Calculated properties

Crystal	Symmetry	System	Theory	Remark	Result
adlayer of IrCp on Ir(100)	-	slab cell with a surface area of 1.86 nm²	r²SCAN+rVV10//rev-vdW-DF2	not checked against measurements; a forced packing, past saturation	mean formation energy per adsorbate (5.4 per nm², against Ir(s), CH4(g) and H2(g)) 6.34 eV
amorphous oxide with a metal composition of In:Ga:Zn = 1:3:6	-	In atom (bonded to 5 O; to 6 O without the defect; 2.48 Å from the defect) at an O vacancy (charge 0; the missing O was bonded to 3 In and 1 Zn; nearest metals In at 2.0 Å, Zn at 2.4 Å, In at 2.5 Å, In at 2.5 Å and In at 3.0 Å)	HSE06 on r²SCAN geometries	such values missed their lab check, which had only other elements; a learned potential made the glass; it may ionize in a larger cell; the sign means little, as η is near 1	quadrupole coupling C_Q of ¹¹⁵In -177 MHz
(100) surface of β-ZrF₄ with one ZrF₄ unit added	-	reaction Zr(NH2)3* + F* + NH3(g) → Zr(NH2)4* + HF(g) at the added Zr atom (originally bonded to 6 F), 1.54 nm² slab cell	HSE06-D3(BJ)//r²SCAN+rVV10	not checked against measurements; a state may be metastable	reaction energy of the ligand's uptake 0.95 eV
α-aluminum oxide	R-3c	pair made of Si substituting for Al and Si substituting for Al, charge -1, spin 1/2, about C3 symmetry, nucleus: Al with 6 O at 1.84 to 2.01 Å, 4.37 Å from the atom with the most spin, mean of 3 alike	HSE06	this charge is never the stable one; the isotropic part lacks core polarization	isotropic ²⁷Al hyperfine coupling a 8.07 MHz; axial ²⁷Al hyperfine coupling b (A∥ = a + 2b) 0.66 MHz
bare W(110) surface	-	C atom (bonded to 3 H and N; one of 6 alike) of intact adsorbed HfCp(NMe2)3, surface concentration Γ = 0.88 nm⁻²	RPBE ΔSCF on r²SCAN+rVV10 geometries	not checked against measurements; partly dissociated, with a bond stretched by over 18%; the hole is probably overscreened in this small cell; a charge-transfer final state, so the main line may lie higher	core-level C 1s binding-energy shift (relative to C bonded to 3 H and N in gaseous HfCp(NMe2)3, after adding the adsorbate-free surface's work function) -0.02 eV
subsurface interstitial N under the Si/Ti-terminated TiSi(210) surface	-	axes b < c < a, 1.0 N atoms/nm², most stable site 2.15 to 4.3 Å deep	rev-vdW-DF2	-	height of N above the clean surface's top atoms -3.99 Å; distance from N to the nearest Ti 1.96 Å; distance from N to the nearest Si 2.06 Å; Bader charge of N -1.75 e
clean (110) facet of RuAl	-	ordered monolayer of the carboxylic acid C19H38O2 (R-COOH → RCOO* + ½ H2, R = octadecyl), grafting density 3.99 molecules/nm², 1 per simulation cell	rev-vdW-DF2	this kind of calculation missed its lab check; r2SCAN+rVV10's magnetism here may be an artefact	monolayer thickness (from the uncoated surface's top atom to the molecules', not counting H) 18.8 Å
SiHCl₃ adsorbate on RhSi(011) in the MnP structure type (axis setting b < a < c), Si-terminated and precovered with 20.2 Rh atoms per nm²	-	slab cell with a surface area of 1.58 nm²	r²SCAN+rVV10//rev-vdW-DF2	the same calculation in rev-vdW-DF2 missed its lab check on clean surfaces; an adsorbed state may be short-lived; it may split as it lands	adsorption energy (negative if bound) -1.08 eV; change in adsorption energy from the clean surface (positive if weaker) -0.53 eV
amorphous oxide with a metal composition of In:Ga:Zn = 3:2:1	-	O atom (bonded to 2 In and 1 Ga at 1.84 to 2.20 Å), no defects, quench #3	LAK on r²SCAN geometries	such values missed their lab check; a learned potential made the glass	quadrupole coupling C_Q of ¹⁷O 5.37 MHz
clean anatase TiO₂(101)	-	C atom (bonded to 3 H and Al; one of 2 alike) of intact adsorbed AlMe2(OiPr), surface concentration Γ = 0.86 nm⁻²	r²SCAN on r²SCAN+rVV10 geometries	-	Bader charge of C (ground state) -0.60 e; Bader charge of C (with the core hole, counting its charge) -1.36 e; adsorbate's gain of Bader electrons with the core hole (which overstates the charge transfer) 0.12; range of the initial-state C 1s shifts over the like atoms (highest less lowest) 0.21 eV
aqueous [Fe(C6H4O2)3]³⁻	-	octahedral, sextet, ligand bound by 6 phenolic O; ligand, in any protonation state: catecholate	B3LYP-D4/C-PCM with no outer waters	-	bond length from Fe to the ligand's phenolic O 2.051 Å
clean rhodium (111) surface	-	ordered monolayer of the amine C10H6F17N (R-NH2 → RNH2*, R = 1H,1H,2H,2H-perfluorodecyl)	r²SCAN+rVV10 on rev-vdW-DF2 geometries	not checked against measurements; a small difference, which magnifies errors	reaction energy per added molecule (on going from 2.30 to 2.68 per nm², negative if favourable) -2.1 eV; reaction energy per added molecule (on going from 2.68 to 3.22 per nm², negative if favourable) -1.8 eV
dissociation of adsorbed SiCl₂CH₃ into adsorbed SiClCH₃ and Cl on Ni/Si-terminated NiSi(010) (b < a < c setting)	-	-	RPBE//rev-vdW-DF2	not checked against measurements	reaction energy (each species adsorbed separately) -0.56 eV
a 3-atom Pd cluster on bare NiAl(110)	-	lowest form found, unreacted with the surface	r²SCAN+rVV10	this method missed its lab check	binding energy per atom against isolated adatoms (positive if bound) 0.09 eV; energy to detach one atom as an isolated adatom 0.17 eV; binding energy per atom against free atoms (positive if bound) 4.31 eV
(10-10)-oriented β-Si₃N₄ with surface concentrations of 4.5 × 10¹⁴ NH₂/cm² and 4.5 × 10¹⁴ NH/cm²	-	Cl atom (bonded to Al; accepting an H bond from N; one of 3 alike) of intact adsorbed AlCl3, surface concentration Γ = 0.76 nm⁻²	HSE06 ΔSCF on r²SCAN+rVV10 geometries	its lab check passed, but had no case like this	core-level Cl 2p3/2 binding energy (from the vacuum level of the adsorbate-free surface, calibrated to one measured line) 202.42 eV
amorphous oxide of In and Ga in the atomic ratio 1:2	-	In atom (bonded to 5 O and 1 H; to 6 O without the defect; 2.25 Å from the defect) at an O vacancy holding one H (charge +1; as H on metal; the missing O was bonded to 2 In and 2 Ga; nearest metals Ga at 1.9 Å, In at 2.1 Å, In at 2.3 Å, Ga at 2.5 Å and Ga at 3.7 Å)	r2SCAN	such values missed their lab check, which had only other elements; a learned potential made the glass; the structure isn't a minimum in HSE06	quadrupole coupling C_Q of ¹¹⁵In -221 MHz; field-gradient asymmetry η 0.69